Simulation summary

| formula | symmetry | system | theory | result | measured |
|---|---|---|---|---|---|
| FeP₄ | C2/c | - | DFT-PBE | density 4.07 g/cm³; energy above competing phases 12 meV/atom; cohesive energy 4.16 eV/atom | FeP4 (monoclinic, P21/c): density 4.13 g/cm³ (298 K, X-ray density) |
| TaAs | I4₁md | - | r²SCAN+rVV10 | density 12.35 g/cm³; energy above competing phases -65 meV/atom; cohesive energy 6.36 eV/atom; states at Fermi level 0.04 per eV per atom | - |
| PbHfO₃ | Imma | spin-unpolarized | DFT (r2SCAN) | density 10.35 g/cm³; cohesive energy 6.29 eV/atom | - |
| La4Lu | R-3m | - | DFT (r2SCAN) | density 6.69 g/cm³; cohesive energy 3.98 eV/atom; states at Fermi level 1.035 per eV per atom | - |
| Ba₂IrB | Cmce | - | DFT (r2SCAN) | density 6.63 g/cm³; cohesive energy 4.70 eV/atom; states at Fermi level 0.72 per eV per atom | - |
| NaNb₂S₄ | P2/m | - | DFT (LDA) | density 4.16 g/cm³; states at Fermi level 0.43 per eV per atom | - |
| Li₃LaI₆ | C2/m | - | r²SCAN+rVV10 | density 4.41 g/cm³; energy above competing phases 39 meV/atom; cohesive energy 3.27 eV/atom | - |
| K₃F₇ | C2/m | - | r²SCAN+rVV10 | density 2.78 g/cm³; cohesive energy 2.76 eV/atom | - |
| ScZrB₂C | R3m | - | DFT (r2SCAN) | density 4.96 g/cm³; energy above competing phases 85 meV/atom; states at Fermi level 0.26 per eV per atom | - |
| RbMnTe₂ | I4̄m2 | - | DFT (r2SCAN) | density 4.62 g/cm³; energy above competing phases 140 meV/atom; cohesive energy 2.88 eV/atom; states at Fermi level 0.38 per eV per atom | - |
| MgAs₂O₄ | P4₂/mbc | - | DFT (r2SCAN) | density 4.04 g/cm³; energy above competing phases -29 meV/atom; cohesive energy 4.51 eV/atom | - |
| Rb₂SrCr₂O₈ | R3̄m | - | DFT (r2SCAN) | density 3.93 g/cm³; energy above competing phases -2 meV/atom; cohesive energy 4.87 eV/atom | - |